Compound, Space group, System, Functional, Remark, Result
GaSb (F-43m) with Ge on 6.25% of the Ga sites (1.1×10²¹ cm⁻³), -, "periodic array of neutral dopants, at the undoped r2SCAN+rVV10 lattice, no spin-orbit coupling", DFT-r2SCAN, not checked against measurements, "Bloch character of the unfolded band at the Fermi energy 56 %; Ge character of the band at the Fermi surface 14 %; projection of the pristine host band onto the atom the dopant replaces, at the Fermi surface 2.9 %"
cubic Pt, No. 225, "Ti_Pt at the 1/2⟨110⟩ edge dislocation, Burgers vector b = 1/2⟨110⟩, ξ = ⟨112⟩, glide on (111), linear defect density of 1 per 9.6 Å", DFT-PBEsol, "the same calculation in r2SCAN missed its lab check in other metals; only the best place tried, as it's hardly bound or is repelled", "defect–dislocation binding energy, positive for attraction -0.05 eV"
NiSi thermal ALD on Ni/Si-terminated NiSi(111) using Ni(allyl)Cp followed by SiH3CH3, -, "doses: 10 Pa for 2 s then 100 Pa for 10 s, with 5 s purges", a mean-field microkinetic model on rev-vdW-DF2 (worse than guessing on published processes), "this model missed its lab check; the model has no sink for the precursor's carbon, so any that stays limits growth; no growth of NiSi, with solid C favoured; that may be false, as this functional puts deposition too far uphill", net Ni loading per cycle at T = 200 °C 0.0084 atoms/nm²; net Si loading per cycle at T = 200 °C 0.00 atoms/nm²; net Ni loading per cycle at T = 300 °C 0.0066 atoms/nm²; net Si loading per cycle at T = 300 °C 0.013 atoms/nm²
interstitial O in amorphous In-Zn-O with an In/Zn atomic ratio of 1/1, -, "charge -2, as an oxide ion, with O bonded to In at 2.08 Å, In at 2.10 Å, In at 2.11 Å", DFT-r2SCAN, a learned potential made the glass, highest harmonic vibrational frequency of the defect atoms (host fixed) 581 1/cm; Bader charge q_Bader of that O -1.29 e
H-terminated Ge(111) with one H per top-layer Ge atom, -, "etch step (*Ge)GeH2(OH) + H(g) → *Ge• + GeH3(OH)(g) (H• breaking the last Ge-Ge back bond), A = 1.25 nm² per surface cell", RPBE//r2SCAN+rVV10, not checked against measurements, "ΔE_ads before reaction (negative if bound) 0.04 eV; E_rxn, isolated reactants to isolated products -1.42 eV; reaction energy to the adsorbed products, referenced to the separated reactants, excluding desorption -1.29 eV; desorption energy (E_des) of the gas-phase product -0.12 eV"
SiO2/Si(001) (model 3), -, "Si dangling bond (backed by three Si, a centre of the Pb family) near the interface, 0.9 Å into the Si from interface 1, total charge 0, reaction: Si-H + H′2 → Si-H′ + HH′", r2SCAN + transition-state theory with a kT/h prefactor, one path at one site in one model; the same calculation in HSE06 missed its lab check, "log10 of the ZPE-corrected forward rate constant in s⁻¹ at 125 °C -19.1; log10 of the ZPE-corrected forward rate constant in s⁻¹ at 400 °C -5.8; log10 k_−1 (k_−1 in s⁻¹, reverse step, ZPE-corrected) at 125 °C -17.3; log10 k_−1 (k_−1 in s⁻¹, reverse step, ZPE-corrected) at 400 °C -4.7"
amorphous In-Zn oxide (In:Zn = 5:1), -, "In atom (bonded to 6 O and 1 H; to 6 O without the defect; 2.28 Å from the defect) at an O vacancy holding two H (charge 0; as two H on metals; the missing O was bonded to 2 In and 1 Zn; nearest metals Zn at 1.9 Å, In at 2.2 Å, In at 2.4 Å, Zn at 3.2 Å and In at 3.4 Å)", DFT-r2SCAN, "such values missed their lab check, which had only other elements; a learned potential made the glass; the structure isn't a minimum in HSE06", ¹¹⁵In nuclear quadrupole coupling constant (C_Q) -286 MHz; η_Q 0.87
cubic Y2O3, No. 206, "defect pair of Ca on the Y site and Ca on the Y site, charge state -1, total spin 1/2, Y sites with CN = 6 (avg. Y–O 2.28 Å) and CN = 6 (avg. 2.28 Å), point group ≈ C1", r2SCAN on HSE06 geometries, this charge is never the stable one, total spin population on the Ca atoms 0.00 electrons; total spin population on the O atoms 1.03 electrons; total spin population on the Y atoms -0.02 electrons
AlN(10-10) with one NH2 on each surface Al atom and one H on each surface N atom, -, "Cl atom (bonded to Al; accepting 2 H bonds from N) of intact adsorbed AlMe2Cl, coverage 1.08 × 10¹⁴ cm⁻²", PBEsol ΔSCF on r2SCAN+rVV10 geometries, "its lab check passed, but had no case like this", "E_B(Cl 2p3/2) (adsorbate-free surface E_vac = 0, calibrated to one experimental line) 202.97 eV"
[Ce(C2H4O7P2)(H2O)4]- (solvent: water), -, "roughly pentagonal bipyramidal, doublet, ligand bound by 3 phosphoryl O, protonated at alcohol O; ligand, in any protonation state: 1-hydroxyethane-1,1-diphosphonate", B3LYP-D4/C-PCM with no outer waters, -, highest harmonic vibrational frequency 3835 1/cm
"tetragonal Hf0.25Zr0.75O2:Si (P42/nmc, Si at 3.12% of cations)", -, "zero pressure, one Zr24Hf7SiO64 SQS", r2SCAN+rVV10, not checked against measurements, average high-frequency dielectric constant ε_∞ 4.98
am-Ga2O3, -, "O atom (bonded to 3 Ga; 3.21 Å from the defect) at an O vacancy with one H 3.0 Å away (charge -1; as H on metal; the missing O was bonded to 3 Ga; the metals nearest to the vacant site are Ga at 1.0 Å, Ga at 1.8 Å, Ga at 2.5 Å, Ga at 3.0 Å and Ga at 3.2 Å)", DFT-r2SCAN, "not checked against measurements; a learned potential made the glass; metals trap two of the electrons; includes a lasting rearrangement of the glass; without the cell's charged background, about 0.2 eV higher per unit of positive charge; with the core hole its sign may differ", "initial-state contribution to the O 1s binding energy shift from the average over O atoms in the defect-free film -0.26 eV; O 1s BE shift (initial state only, same atom, defective minus pristine) -0.35 eV"